[r2SCAN+D3(BJ)+SOC] double perovskite InAgCs2F6 (space group Fm-3m): theoretical lowest direct bandgap = 2.683 eV
[PET-OMat-S (machine-learned potential)] Mo2WAl (space group P2/m), -1.6% biaxial strain parallel to (100): strain energy = 9.884 meV per atom, mean in-plane stress (negative in compression) = -6.478 GPa
[PET-OMat-S (machine-learned potential)] Mo2Nb3ZrC3 (space group P3m1): formation energy from the elements = -0.40 eV atom⁻¹
[GGA-PBEsol] tetragonal barium iron arsenide (space group I4/mmm), under uniaxial strain of +0.8% in the [001] direction: average strain perpendicular to the loading direction = -0.252 %